Simulation summary

formula; space group; case; method; ionization energy [eV]
ordered SiTe1.5S0.5; Cm, no. 8; (20-1) surface plane, Te termination above Te and 2 Si, from the bulk band edges; r2SCAN+rVV10; 5.15
La3BiO7; Cmcm, no. 63; (011) surface plane, O termination above 2 O, from the bulk band edges; HSE06; 6.55
orthorhombic yttrium tungstate; -; (100) surface plane, O termination above O and WO, from the bulk band edges; r2SCAN; 8.49
Cs2AgCl3; Pnma, no. 62; (100) surface plane, Cs termination above Cl, from the bulk band edges; HSE06; 5.70
Np(P2S6)2; I41/a; (110) surface, ending in S over 2 S, S, P, P and S, from the bulk band edges; HSE06; 7.12
AgAlTeS; I212121, no. 24; (011) surface plane, S termination above Al, from the bulk band edges; HSE06; 6.12
CuFeO(PO4); Pnma, no. 62; (001) surface plane, 2 O termination above Fe, from the bulk band edges; HSE06; 7.59
ordered Hg0.5Cd0.5S; Pna21, no. 33; (010) surface plane, HgCdS2 termination above HgCdS2, from the bulk band edges; r2SCAN+rVV10; 5.85
KGdPdO3; C2/m; (20-1) surface, ending in O over K, from the bulk band edges; HSE06; 5.31
K3Zr(SO4)F5·H2O; P21/c; (021) surface, ending in K over H, from the bulk band edges; HSE06; 7.81
CuBS2; I-42d, no. 122; (102) surface plane, S termination above Cu2B2S2, from the bulk band edges; HSE06; 6.02
BaCaMgF6; P-31c; (10-11) surface, ending in F over F and Ca, from the bulk band edges; HSE06; 9.29
orthorhombic calcium titanium oxide; -; (001) surface plane, 2 O termination above O, from the bulk band edges; r2SCAN; 6.52
Na5Al3F14; P4/mnc, no. 128; (100) surface plane, 2 Na termination above half a plane of F and 2 F, from the bulk band edges; HSE06; 8.47
ordered In0.25Al0.75As; P-43m, no. 215; (210) surface plane, half a plane of InAl termination above As, from the bulk band edges; r2SCAN; 5.49
ethylenediammonium tetrachlorocadmate; P21/c, no. 14; (001) surface plane, HCl termination above H, from the bulk band edges; r2SCAN+rVV10; 7.13
AlSiSe3; P-31m, no. 162; (0001) surface plane, 3 Se termination above Si, from the bulk band edges; r2SCAN+rVV10; 6.04
Ca2ZrS4; Pbam, no. 55; (010) surface plane, Ca termination above S, from the bulk band edges; r2SCAN; 5.62
Hg3ZrS2Cl6; P21/c, no. 14; (11-1) surface plane, Hg termination above Cl, from the bulk band edges; r2SCAN+rVV10; 7.48
copper sulphate; Pnma, no. 62; (010) surface plane, half a plane of Cu termination above O, from the bulk band edges; HSE06; 9.14
BaSbSe2F; P-1, no. 2; (001) surface plane, Se termination above Sb2Se, from the bulk band edges; HSE06; 5.98
BaSrCa2Se4; P2/m, no. 10; (31-1) surface plane, BaSrCa2Se4 termination above BaSrCa2Se4, from the bulk band edges; r2SCAN+rVV10; 4.81
AgOCN; P21/m; (100) surface, ending in O over C, from the bulk band edges; HSE06; 6.96
BaBAsO5; P3121, no. 152; (11-20) surface plane, half a plane of O termination above BaAs (out of BaBAs), 2 O and 2 B, from the bulk band edges; HSE06; 8.06